Calculated properties

| formula | space group | case | theory | remark | isotropic ⁷³Ge hyperfine coupling a [MHz] | axial ⁷³Ge hyperfine coupling b (A∥ = a + 2b) [MHz] |
|---|---|---|---|---|---|---|
| cubic yttrium oxide | Ia-3 | germanium-nitrogen pair (Ge_Y–N_O), charge +1, spin 1/2, on the Y site with 6 O at a mean 2.28 Å, about C1 symmetry, nucleus: Ge with 3 O at 1.82 to 1.83 Å and 1 N at 1.86 Å, part of the defect, 1.86 Å from the atom with the most spin | PBEsol on HSE06 geometries | the isotropic part lacks core polarization | 22.9 | 0.35 |
| diamond-cubic germanium | Fd-3m | substitutional cobalt, at the measured lattice, charge -2, spin 3/2, about Td symmetry, nucleus: Ge with 4 Ge at 2.45 to 2.46 Å, 8.01 Å from the atom with the most spin, mean of 12 alike | hybrid DFT (HSE06) | the isotropic part lacks core polarization | -1.29 | -0.07 |
| rutile germanium dioxide | P42/mnm | scandium substitutional on germanium, charge 0, spin 1/2, about Cs symmetry, nucleus: Ge with 6 O at 1.88 to 1.91 Å, 4.32 Å from the atom with the most spin, mean of 2 alike | hybrid DFT (HSE06) | the isotropic part lacks core polarization | 1.39 | -0.08 |
| zinc-blende SiGe | F-43m | Hg on Si's site, an ordered alloy, charge +1, spin 3/2, about Td symmetry, nucleus: Ge with 3 Si at 2.38 Å and 1 Hg at 2.59 Å, 2.59 Å from the atom with the most spin, mean of 4 alike | r²SCAN on HSE06 geometries | the ground state is unsure; probably depends on the cell's size; sensitive to the k-mesh; the isotropic part lacks core polarization | -4.43 | -3.81 |
| wurtzite AlN | P63mc | Ge on Al's site next to Li on Al's site, charge 0, spin 1/2, about Cs symmetry, nucleus: Ge with 4 N at 1.82 to 1.89 Å, part of the defect, 4.93 Å from the atom with the most spin | PBEsol on HSE06 geometries | the isotropic part lacks core polarization | -0.19 | -0.13 |
| carbon | Fd-3m | germanium-oxygen pair (Ge_C–O_C), charge +1, spin 1/2, about Cs symmetry, nucleus: Ge with 1 O at 1.77 Å and 3 C at 1.77 to 1.78 Å, part of the defect, 2.73 Å from the atom with the most spin | r²SCAN on HSE06 geometries | the isotropic part lacks core polarization | 0.61 | -0.31 |
| A-lanthanum oxide | - | germanium-germanium pair (Ge_La–Ge_La), charge +1, spin 1/2, about C1 symmetry, nucleus: Ge with 3 O at 1.80 to 1.87 Å, part of the defect and with the most spin | PBEsol on HSE06 geometries | this charge is never the stable one; the isotropic part lacks core polarization | -570 | -15.8 |